pristine ruthenium (0001) substrate, surface Ru atom (bonded to 9 Ru, and to Cl and Mo of the adsorbate; 0.1 Å above the adsorbate-free surface's top heavy atom; one of 2 alike) beside intact adsorbed MoCl5, θ = 0.99 nm⁻² / r2SCAN+rVV10 / shortest bond length Ru-Ru 2.63 Å / longest bond length Ru-Ru 2.77 Å / bond length Ru-Cl (to the adsorbate) 2.39 Å / bond length Ru-Mo (to the adsorbate) 2.90 Å